DFT results

When ScOF (Pmmn) is calculated with r2SCAN+D3(BJ), the density ρ is 3.859 g/cm3, the average nearest-neighbor distance is 2.078 Å, the length of lattice vector a is 3.360 Å, the b-axis lattice constant is 3.847 Å, the c-axis lattice parameter is 5.323 Å and the ⟨d⟩ from the F site to its 2 NNs is 2.119 Å.
We ran r2SCAN on Hf$_{6}$Pb$_{2}$Rh (P$\bar{6}$2m) (uniaxial strain ∥ [0001]: +2%) and found that its V/N is 22 Å³/atom.
We ran HSEsol on Co$_{2}$Ga$_{2}$Se$_{5}$ (P$\bar{3}$m1) and found that its net magnetization is 0.2 μB per atom.
When Hf$_{2}$Ir$_{6}$Sc$_{3}$Ta (Cmmm) is calculated with MACE-MPA-0 (machine-learned potential), the lowest optical phonon frequency at Γ (imaginary shown as negative) is 64.52 1/cm.